First-principles data

At the DFT-r2SCAN level, a (130) slab of Tl9Ir4Nd11 (space group Cmmm) shows an E_vac − EF of 3.33 eV.

At the DFT-r2SCAN level, a (001) slab of IrNd2 (space group Pnma) shows an E_vac − EF of 2.57 eV.

According to r²SCAN+D4, a (001) slab of Nb5Se2 (space group I4/mmm) has an E_vac − EF of 4.10 eV.

At the DFT-r2SCAN level, a (011) slab of GaCo2Ho2 (space group Immm) shows an E_vac − EF of 3.91 eV.

At the r²SCAN+rVV10 level, the (10-10) surface of Lu2CTe (space group P63/mmc) shows an E_vac − EF of 3.96 eV.

At the DFT-r2SCAN level, a (001) slab of NbHfSi (space group P4/nmm) shows an E_vac − EF of 3.04 eV.

According to DFT-r2SCAN, the (010) surface of Ba3Pt (space group Cmmm) has an E_vac − EF of 2.33 eV.

According to DFT-r2SCAN, a (11-20) slab of Rh9Lu2B6 (space group P6/mmm) has an E_vac − EF of 4.02 eV.

According to DFT-r2SCAN, a (110) slab of Al2Ti3O (space group P4132) has an E_vac − EF of 4.04 eV.

At the DFT (LDA) level, a (101) slab of Mo4Ta3Ti2 (space group I4/mmm) shows an E_vac − EF of 4.14 eV.

At the DFT (LDA) level, a (20-21) slab of Ga5Ca (space group P6/mmm) shows an E_vac − EF of 3.96 eV.

According to DFT-r2SCAN, a (100) slab of NiFe3Mo6N2 (space group P21) has an E_vac − EF of 4.29 eV.